Within DFT (r2SCAN), orthorhombic Na3Cd2Cl7 (Cmc2_1, No. 36) is found to have a calculated smallest direct band-gap energy E_g,dir of 3.85 eV.
Within hybrid DFT (HSE06), MgTeO4 (P21/c) is found to have a calculated smallest direct band-gap energy E_g,dir of 3.35 eV.
Within hybrid DFT (HSE06), orthorhombic IrSbS (Pca2_1, No. 29) is found to have a calculated smallest direct band-gap energy E_g,dir of 2.22 eV.
monoclinic ordered ZnSn0.5Ge0.5N2 (Pc, No. 7) was studied in hybrid DFT (HSE06), where its calculated smallest direct band-gap energy E_g,dir equals 2.23 eV, its ρ equals 6.34 g cm⁻³ and its decomposition energy (negative if stable) equals 17 meV/atom.
monoclinic CaTiGeO5 (C2/c, No. 15) was studied in hybrid DFT (HSE06), where its calculated smallest direct band-gap energy E_g,dir equals 4.60 eV, its ρ equals 4.12 g cm⁻³ and its decomposition energy (negative if stable) equals -21 meV/atom.
orthorhombic CuRuO4 (Cmmm, No. 65) was studied in hybrid DFT (HSE06), where its calculated smallest direct band-gap energy E_g,dir equals 1.47 eV, its ρ equals 6.13 g cm⁻³ and its decomposition energy (negative if stable) equals 175 meV/atom.
Within hybrid DFT (HSE06), tetragonal SrHBr (P4/nmm, No. 129) is found to have a calculated smallest direct band-gap energy E_g,dir of 4.79 eV.
tetragonal MgBeTe2 (I-42d, No. 122) was studied in hybrid DFT (HSE06), where its calculated smallest direct band-gap energy E_g,dir equals 2.86 eV.